Computed values

When gaseous IrI(CO)3 (name: tricarbonyliodoiridium) is calculated with ωB97M-V//ωB97X-D3(BJ), the rms radius of the anion orbital holding the extra electron after geometry relaxation is 2.3 Å.
We ran r2SCAN ΔSCF on r2SCAN+rVV10 geometries on a surface Ru atom (bonded to 9 Ru, and to S of the adsorbate; level with the adsorbate-free surface's top heavy atom; one of 2 alike) beside reacted MeSH (split into CH3S (on Ru) and H (on Ru)) on uncovered (0001) face of ruthenium (coverage 0.99 per nm²) (remark: its lab check passed, but had no case like this; other products may be lower) and found that its Fermi-referenced Ru 3d5/2 XPS binding energy calibrated to a single measured peak is 279.72 eV, its Ru 3d5/2 chemical shift referenced to the substrate's own Ru 3d5/2 line is -0.27 eV, its initial-state part of BE(Ru 3d5/2) − BE(substrate Ru 3d5/2) is -0.25 eV and its relaxation contribution to the Ru 3d5/2 chemical shift with respect to the substrate peak is -0.02 eV.
We ran r2SCAN meta-GGA on Au_Nb at the (112) CTB in cubic niobium metal (Im-3m) (after sliding sideways from the ideal structure) (remark: not checked against measurements) and found that its segregation energy at the site closest to the fault plane (negative = bound) is -0.007 eV.
When gaseous ZrMeCl2⁺ (cation of: dichloro(methyl)zirconium) is calculated with ωB97M-V//ωB97X-D3(BJ), the multiplicity of the electronic ground state is 1.